DFT results

* TlDyTe4 [P4/nbm]: r²SCAN ΔH$_{f}$ -0.82 eV/atom
* In1 Pb1 Rh4 Sm2 [P4/mmm, No. 123]: PBE ΔH$_{f}$ -0.56 eV/atom
* B1 Cs1 O4 Ti1 [F-43m, No. 216]: HSE06 ΔH$_{f}$ -2.69 eV/atom
* epsilon-FeO(OH): r²SCAN ΔH$_{f}$ -1.44 eV/atom; vs expt.: FeO(OH) (phase not stated): formation enthalpy = -545.59 kJ/mol (298 K)
* Au1 F6 Sn1 [P-1, No. 2]: r²SCAN ΔH$_{f}$ -2.01 eV/atom
* Eu2 F2 S1 [P-3m1, No. 164]: r2SCAN+rVV10 ΔH$_{f}$ -3.46 eV/atom
* C4H2P2OCl4 [P-421m]: r2SCAN+D4 ΔH$_{f}$ -0.36 eV/atom
* B1 Ni2 [Fddd, No. 70]: r²SCAN ΔH$_{f}$ -0.26 eV/atom; vs expt.: B1 Ni2 (tetragonal, I4/mcm): formation enthalpy = -63.8 kJ/mol (298 K)
* Pd3 Rb2 S4 [Fmmm, No. 69]: PBE ΔH$_{f}$ -0.75 eV/atom
* IrGeBi3Br2 [Cm]: PBE ΔH$_{f}$ -0.30 eV/atom
* Cl7 Li5 Mn1 [P2/m, No. 10]: r2SCAN+U+rVV10 ΔH$_{f}$ -1.92 eV/atom
* AgAl3S5 [P1]: r2SCAN+rVV10 ΔH$_{f}$ -1.07 eV/atom